Simulation summary

## gas-phase dissociation NsBu2 → CH3CH2CH(CH3)NC(CH3)CH2CH3 + H, parent molecule: di-sec-butylaminyl radical
B2GP-PLYP-D3(BJ)//ωB97X-D3(BJ) results
remark: not checked against measurements
bond strength (BDE, 0 K): 1.14 eV